First-principles data

Al1 Ge1 Nd1 [#109], +1.2% biaxial strain in the (001) plane by DFT (LDA) -> atomic volume 21.4 A^3/atom
KNbSe2 [P63/mmc] by PW91 -> calculated min. direct gap 1.105 eV
Ti3ZrO8 [Cmmm] by PW91 -> calculated band gap Eg 1.27 eV
B1 Ni6 Si2 [#189], +1% biaxial strain in the (0001) plane by rSCAN -> DOS within ~0.2 eV of EF 0.446 states/eV per atom
Bi3 In1 N4 [#47] by DFT-PBEsol -> crystal density 10.65 g/cm³, mean NN distance 2.437 Å, lattice parameter a 3.506 Å, b 5.022 Å, c 7.068 Å, avg. NN distance at the Bi site (6 neighbors) 2.526 Å
Al3 As1 P2 [#156] by DFT-PBEsol -> lattice parameter a 3.917 Å, c 9.597 Å, crystal density 2.836 g/cm³, mean NN distance 2.382 Å, min. P–1NN distance 2.369 Å, maximum first-shell bond length around phosphorus 2.387 Å
Cu3 In1 O2 [#166], at 2.5 GPa by DFT-PBEsol -> atomic volume 14.8 A^3/atom
Ag1 Cl1 La1 N1 [#160] by DFT-r2SCAN -> conduction-band effective mass 0.38 m_e
Ga3As2Sb [Cm], -0.8% uniaxial strain along [001] by DFT-PBE -> lattice parameter a 21.72 Å, b 4.201 Å, c 7.193 Å, crystal density 5.149 g/cm³, mean NN distance 2.523 Å, min. Ga–1NN distance 2.471 Å
h-BN [P63/mmc], -1.2% biaxial strain in the (0001) plane by r2SCANh -> calculated band gap Eg 4.98 eV [observed: unstrained BN (hexagonal, P63/mmc): band gap = 5.9 eV]
Ba2LaIrO6 [R-3] by PW91 -> calculated band gap Eg 0.00 eV
Ni1 Si1 [#65] by MS2 -> DOS within ~0.4 eV of EF 0.312 states/eV per atom
MgPd6Au [P4/mmm] by rSCAN (remark: doubtful: it includes the strain energy of another functional's geometry) -> heat of formation -0.27 eV/atom
Mo2Se3Te [P3m1], +2.4% uniaxial strain along [11-20], other dimensions held by PBE+D3(BJ) -> strain-induced change in total energy 5.768 meV per atom, longitudinal stress in uniaxial tension (+) or compression (−) 3.739 GPa
ordered AlAs0.5Sb0.5 [#31], -1.5% uniaxial strain along [010] by DFT-PBEsol -> maximum first-shell bond length around antimony 2.652 Å, mean ε_trans 0.392 %
InGaO3 [R-3], +1.6% biaxial strain in the (0001) plane by PW91 -> conduction-band effective mass 0.15 m_e
Zn2SSe [P-4m2], -1% uniaxial strain along [100] by PBE+D3(BJ) -> atomic volume 20.9 A^3/atom
ordered RuGe0.75Sn0.25 [#146], +0.8% biaxial strain in the (0001) plane by MACE-MPA-0 (machine-learned potential) -> strain-induced change in total energy 1.943 meV per atom, mean in-plane stress (negative in compression) 2.484 GPa
Ge1 O4 Sn2 Zn1 [#44], at 3 GPa by r2SCAN+rVV10 -> lattice parameter a 5.227 Å, b 5.228 Å, c 8.670 Å, crystal density 6.160 g/cm³, mean NN distance 2.045 Å, avg. NN distance at the Ge site (4 neighbors) 2.035 Å
S1 Se1 Zr1 [#156] by optB88-vdW -> elastic stiffness coefficient c33 42.45 GPa, elastic stiffness coefficient c44 11.74 GPa
S4 Sn1 W1 [#8] by r2SCAN+rVV10 -> DOS within ~0.2 eV of EF 0.285 states/eV per atom
ordered Mg0.5Cd0.5GeO2 [#6] by PBE0@PBE -> calculated band gap Eg 3.65 eV
ilmenite-type ZnTiO3 by DFT (LDA) -> calculated band gap Eg 2.99 eV [observed: band gap = 3.1 eV]
Ag1 Ge1 N4 Sc2 [#187] by SCAN (remark: doubtful) -> DOS within ~0.2 eV of EF 0.176 states/eV per atom